Simulation summary

TiAl₃(101) grown on CoF₂(101) by r2SCAN+rVV10 (remark: this method failed a lab check: work of separation) => work of separation 1.57 J/m^2
As(0001) contact to HgCdTe₂(001) [zincblende (100)] by r2SCAN+rVV10 with HSE06 band edges (remark: this method failed a lab check: a barrier's change between two metals on one substrate) => n-type Schottky barrier height -0.01 eV, p-type Schottky barrier height 0.44 eV
amorphous Ga₀.₉Lu₀.₁O₁.₅/4H-SiC stack by r²SCAN (remark: a learned potential made the glass) => gate insulator density ρ_ins 5.536 g/cm³, optical dielectric constant of the insulator 3.438
Cmc21 Sr2Nb2O7(010) on I4mm Pb2ZrTiO6(110) [perovskite (100)] by r2SCAN+rVV10 => work of separation 1.16 J/m^2, shortest nearest-neighbor distance across the interface 2.18 Å, interfacial dipole -0.19 eV